First-principles data

r²SCAN predicts that MgO (Fm-3m) (in shear on (110) along [001], other stresses relaxed) has a stored elastic energy under 21% shear deformation of 203.8 meV per atom, a stored elastic energy under 24.5% shear deformation of 278.1 meV per atom and a stored elastic energy under 28% shear deformation of 364.2 meV per atom.
r2SCAN+rVV10 predicts that I41/amd TiO2 (anatase) as a freestanding (101) slab 5 cation layers thick (bare) (remark: not checked against measurements) has a separation of cation layers 1 and 2 (layer 1 outermost, mean of the two faces) of 3.517 Å and a separation of cation layers 2 and 3 (layer 1 outermost, mean of the two faces) of 3.495 Å.
transition-state theory on optB88-vdW//r2SCAN+rVV10 gives the reaction SiHCl3 → SiHCl2* + Cl* (opening one of the surface's Si-Ge bonds) on Cl-terminated Si0.5Ge0.5(100)-(2×1) (one Cl per dimer atom) (1.22 nm² cell, gas at 10 Pa) (remark: r2SCAN+rVV10 missed its lab check on sticking probabilities; a lower path may exist; one random arrangement of the alloy; the product can fall back, so it assumes a further step that takes 1 s; with estimated vibrations) a log10 of the net turnover frequency in s⁻¹ at 150 °C, neglecting competing reactions of -27.2, a log10 of the net turnover frequency in s⁻¹ at 250 °C, neglecting competing reactions of -24.1, a log10 of the net turnover frequency in s⁻¹ at 350 °C, neglecting competing reactions of -22.3 and a log10 of the net turnover frequency in s⁻¹ at 450 °C, neglecting competing reactions of -21.1.
r²SCAN gives an O atom (bonded to 3 Ga; 3.51 Å from the defect) at an O vacancy holding one H (charge +1; as H on metal; the missing O was bonded to 3 Ga; nearest metals Ga at 1.9 Å, Ga at 2.2 Å, Ga at 2.3 Å, Ga at 3.3 Å and Ga at 3.7 Å) in amorphous-phase Ga2O3 (remark: not checked against measurements; a learned potential made the glass; without the cell's charged background, about 0.2 eV higher per unit of positive charge; with the core hole its sign may differ) an initial-state O 1s binding energy relative to the average for oxygen in the defect-free film of 0.69 eV and an initial-state O 1s core-level shift (CLS) from the same atom's binding energy in the pristine structure of 0.13 eV.
HSE06 gives O_i in a-In-Ga-Zn-O (In:Ga:Zn = 1:2:1) (at a site where it rests at charge 0 as a peroxide ion, with O bonded to In at 2.11 Å, Zn at 2.11 Å, and O bonded to Ga at 1.85 Å, In at 2.32 Å) (remark: a learned potential made the glass; not checked against measurements, and a related check on crystals missed; one site in one model) a charge-state transition level (0/-2) referenced to the VBM of 1.52 eV.
r²SCAN gives wurtzite AlN with 8.33% Y on the cation sublattice, the Y atoms filling neighboring basal planes in turn (stress-free, Al44Y4N48 cell) (remark: not checked against measurements) a lattice parameter a of 3.163 Å and a unit-cell edge c of 5.060 Å.
rev-vdW-DF2 gives *MoO(OH)Cl2 → *MoO2Cl2 + *H on Mo5Si3(110) (Si-terminated) (remark: this method puts whole depositions too far uphill; a bond is so stretched that an adsorbate may be little more than its pieces) a surface reaction energy ΔE, each adsorbate in its own cell of 0.15 eV.
rev-vdW-DF2//r2SCAN+rVV10 predicts that an inhibitor layer of pentanenitrile (bound by BuCN → C5H8N* + ½ H2) on bare (111) face of copper (1.48 nm² cell) (remark: r2SCAN+rVV10 missed its lab check on layers' densities and losses; this layer may not form) has a reaction energy per added molecule from 4 to 4.7 per nm² of 0.24 eV and a reaction energy per added molecule from 4.7 to 5.4 per nm² of 0.29 eV.
one-shot HSE06 on r2SCAN+rVV10 orbitals and geometries gives a polar o-phase (Pca21) HfO2 (001) film with 6 layers of metal ions and vacuum on both sides (polar axis c, with 1 H2O taken up on each face and 1 × (H⁺ taken off on the positive face and H⁺ added on the negative face) per 26 Å² cell) (remark: this method missed its lab check; sensitive to the arrangement of H; the k-mesh can miss a band edge) a bulk-based ionization potential (IP) of the positive polar face of 7.70 eV and an ionization energy (IE) from the bulk VBM at the face with negative polarization charge of 6.46 eV.
r2SCAN+rVV10//rev-vdW-DF2 gives the net reaction MoBr4(gas) + 2 HCOOH(gas) → Mo(solid) + 2 CO2(gas) + 4 HBr(gas) (remark: this method missed its lab check, putting depositions too far uphill) a ΔE_rxn (electronic) of 1.37 eV, a free energy change of the reaction at 200 °C, 1 bar of each gas of -0.71 eV, a free energy change of the reaction at 300 °C, 1 bar of each gas of -1.05 eV and a free energy change of the reaction at 400 °C, 1 bar of each gas of -1.40 eV.
ωB97M-V//r2SCAN+rVV10 gives H2S adsorbed on bare InP(110) (coverage 0.68 per nm², intact) (remark: the same calculation in r2SCAN+rVV10 missed its lab check) a ΔE_ads (negative means binding) of -0.79 eV.
LC-ωPBE-D3(BJ)/SMD//B3LYP-D4 predicts that the wet-etch step in which aqueous HF2⁻ breaks the Ge-Si bond of the SiGe cluster model GeH(GeH3)(SiH3)-SiH3 (3 further explicit waters, etchant at 1 mol/L, direct path with no adduct) (remark: this method missed its lab check) has a Gibbs energy change ΔG for forming the prereaction complex from the separated reactants at 25 °C of 28.2 kJ/mol, a Gibbs energy of the transition state relative to the separated reactants (Si-F forms, Ge-F forms, Ge-Si breaks and H transfer, 25 °C) of 183.3 kJ/mol and a Gibbs energy ΔG of the post-reactive complex relative to the reactants at infinite separation (25 °C) of 42.0 kJ/mol.
GGA-PBEsol predicts that diffusion of Au-site Ge via Au vacancies in Au (path: the lowest for long-range travel) has a diffusion energy barrier of 0.52 eV.
RPBE on r2SCAN+rVV10 geometries predicts that a shorted capacitor of polar (Pca21) ZrO2 (001) between Si-ended CoSi2(001) electrodes (8 cation planes thick, fluorite-type CoSi2 strained to fit the film, abrupt single-domain model, polarization counted from cubic fluorite) (remark: the same calculation in HSE06 missed its lab check) has a Φn (P pointing away from the interface) of 1.22 eV, an n-type Schottky barrier with polarisation pointing towards the interface of 1.20 eV, a hole barrier height for polarization directed away from the interface of 2.70 eV and a p-type Schottky barrier with polarisation pointing towards the interface of 2.71 eV.
scalar-relativistic PBE0 predicts that an isolated pair of neutral Be and I atoms (lowest electronic state found, head-on collision, by centre-of-mass energy) (remark: not checked against measurements) has a turning-point distance for a collision energy of 1000 eV of 0.3782 Å and a turning-point distance for a collision energy of 3000 eV of 0.2351 Å.
ωB97M-V//r2SCAN+rVV10 gives the reaction Ru(chd)(CO)3 → Ru(chd)(CO)2* + CO (Ru(chd)(CO)3 = tricarbonyl(1,3-cyclohexadiene)ruthenium) on a-Si3N4 slab terminated by NH2 (4.3 nm⁻²) and NH (4.3 nm⁻²) (1.16 nm² cell) (remark: r2SCAN+rVV10 missed its lab check on barriers; its edge-sharing tetrahedra may be unusually reactive; one patch of a glass that a learned potential made; the slab has a lower form) an ETS − EIS, with the adsorbed state as initial state (IS) of 1.62 eV and an apparent activation energy relative to the separated reactants of 0.76 eV.
HSE06-D3(BJ)//r2SCAN+rVV10 with a ωB97M-V cluster correction gives the reaction SiH2(g) → SiH2* (addition to dangling bonds; the Si atom bridges the two sites) at the two atoms of the upper terrace's last dimer (bare Si and bare Si) on 2×1-reconstructed Si(001) with rebonded SB steps, otherwise H-terminated (4.73 nm² cell) (remark: not checked against measurements; a structure isn't fully relaxed) an E(product) − E(separated reactants) of -3.50 eV.
r²SCAN gives near-interfacial H_i defect in an a-HfO2/a-InGa3Zn2O8 stack (6.0 Å into the amorphous HfO2 from interface 2, bonded to 1 O at charge +1, bonded to 2 Hf at charge -1) (remark: one site in one model; shallow levels aren't counted) an equilibrium charge state over the entire bandgap of amorphous InGa3Zn2O8 of 1 e.
r²SCAN predicts that O at the coincidence interface of Ir(111) with Si-terminated 3C-SiC(111) (substituting on the most compressed Ir site, one solute atom per 0.77 nm², matched at 4:3 surface cells, rotated by 30°, SiC strained by 1.9% and 1.9%) (remark: not checked against measurements; an idealized interface, with no sites tried inside the SiC; the solute relaxes over 1 Å off that site) has an E_seg vs. substitutional solute in bulk Ir (E_seg < 0: segregation favored) of -0.26 eV.
r2SCAN + a Boltzmann size-effect model gives LiAg2Al (Fm-3m) ((001) top surface, current along [110], single crystal with fully diffuse surfaces) (remark: not checked against measurements; its bulk resistivity comes from a calculation that missed its lab check) a line resistivity at 295 K (5 nm CD, aspect ratio 1) of 23.1 uOhm cm, a line resistivity at 295 K (10 nm CD, aspect ratio 1) of 13.8 uOhm cm and a line resistivity at 295 K (20 nm CD, aspect ratio 1) of 9.09 uOhm cm.
RPBE//rev-vdW-DF2 gives SiBr4 on Si-terminated tetragonal MoSi2(112) (remark: the same calculation in rev-vdW-DF2 missed its lab check) a binding energy to the surface (negative if bound) of 0.26 eV and a formation energy taking HBr(g), SiH4(g) and H2(g) as reference states of -2.37 eV.
ωB97X-D3(BJ) gives the transition state of the gas-phase reaction SiCl3(CH2CH2CH3) + Si(NH2)(OSiH3)3 → Si(OSiH3)3(NHSiCl2(CH2CH2CH3)) + HCl (singlet path; second reactant: a molecular model of an amino group on oxide; surface modeled: silicon oxynitride) a length of the developing hydrogen–chlorine bond of 2.25 Å and a Mayer bond order between the bond-forming H and Cl atoms of 0.07.
r2SCAN+rVV10 predicts that the etch reaction ZnO(s) + 2 HCl(g) + DME(g) → ZnCl2(DME)(g) + H2O(g) (DME = 1,2-dimethoxyethane) of solid ZnO (P63mc) has an overall reaction energy per atom removed of -1.08 eV.
RPBE//r2SCAN+rVV10 gives the reaction Ru(acac)2(CO)2 → Ru(acac)(CO)2* + acac* (with further changes of bonds; Ru(acac)2(CO)2 = bis(acetylacetonato)dicarbonylruthenium) on bare C54 TiSi2(001) surface (1.57 nm² cell) (remark: r2SCAN+rVV10 missed its lab check on barriers; a higher saddle may lie on the way; crowded by its periodic images; its electronic state is in doubt; other bonds change too; the slab has a lower form) an apparent activation energy relative to the separated reactants of -0.45 eV.
transition-state theory on r2SCAN+rVV10 gives H2O adsorbed on a full inhibitor layer of hexamethyldisilazane (bound by SiMe3(NHSiMe3) → Si2C6H18N* + ½ H2; 2.0 per nm²) on bare W(110) (1.48 nm² cell, gas at 10 Pa) (remark: this method missed its lab check on layers' densities and losses; includes a rearrangement of the surface; some of the layer's molecules broke further as it was packed) a lg θeq for molecular adsorption at 250 °C, with no reactions considered of -6.3.
GGA-PBEsol predicts that the band of the O-H stretch of weakly hydrogen-bonded OH bonded to Si (one mode per cell) at the reacting site after the step O-H* + Hf(OMe)4 → O-Hf(OMe)3* + MeOH on alpha-cristobalite SiO2 (101) surface carrying 4.9 × 10¹⁴ single silanols/cm² (1.6 nm² cell) (remark: the product may have lower forms) has a d_avg of the bonds involved in the stretching mode of 0.980 Å.
HSE06 gives Rh3Te2 (Cmcm) (r2SCAN structure, axes a < c < b) a G/A (ballistic) across (001) of 0.389 ×10¹⁵ S/m², a G/A (ballistic) across (100) of 0.629 ×10¹⁵ S/m², a G/A (ballistic) across (010) of 0.377 ×10¹⁵ S/m², a G/A (ballistic) across (110) of 0.608 ×10¹⁵ S/m², a G/A (ballistic) across (101) of 0.580 ×10¹⁵ S/m² and a G/A (ballistic) across (011) of 0.378 ×10¹⁵ S/m².
harmonic transition-state theory on r2SCAN+rVV10//rev-vdW-DF2 predicts that the dissociation of adsorbed CH2 into adsorbed CH and H on Ni(111) (remark: the same calculation in rev-vdW-DF2 missed its lab check on barriers) has a lg(k_fwd/s⁻¹) at 200 °C of 10.0, a lg(k_fwd/s⁻¹) at 300 °C of 10.6, a lg(k_fwd/s⁻¹) at 400 °C of 11.0 and a base-10 logarithm of the per-site reverse rate constant in s⁻¹ at 300 °C and unit coverages of 7.9.
rev-vdW-DF2 predicts that Al(acac)Cl2(ads) on NiAl(110) terminated by a mixed Al/Ni layer (acac: acetylacetonate) (remark: this method missed its lab check on binding energies) has a G_ads (harmonic), 10 Pa, 200 °C of 0.33 eV, a G_ads (harmonic), 10 Pa, 300 °C of 0.61 eV and a G_ads (harmonic), 10 Pa, 400 °C of 0.89 eV.
ωB97X-D3(BJ) predicts that gaseous GeH3(OSiMe3)⁺ (doublet, cation of: (trimethylsiloxy)germane) has a Hirshfeld charge of the germanium atom of 0.47 e, a Hirshfeld net atomic charge of each hydrogen atom bonded only to the central germanium atom of -0.03 e, a Hirshfeld charge on the trimethylsiloxo ligand of 0.62 e, a Hirshfeld Nα − Nβ for the Ge atom of 0.00, a spin population (Hirshfeld) of each terminal hydrogen attached to the central germanium of 0 and a Hirshfeld spin population on the trimethylsiloxo ligand of 0.99.
ωB97M-V//r2SCAN+rVV10 gives the reaction In* + 3 F* + TMEDA(g) → In vacancy + InF3(TMEDA)(g) (TMEDA = tetramethylethylenediamine) at a top In atom (originally bonded to 6 F) on InF3(01-12) slab (1.17 nm² cell) (remark: not checked against measurements) an overall reaction energy per atom removed of 2.42 eV.
rev-vdW-DF2 predicts that SiH3Cl on Si-terminated tetragonal WSi2(112) (remark: this method missed its lab check on binding energies) has a G_ads (harmonic), 10 Pa, 200 °C of 0.74 eV, a G_ads (harmonic), 10 Pa, 300 °C of 0.95 eV and a G_ads (harmonic), 10 Pa, 400 °C of 1.16 eV.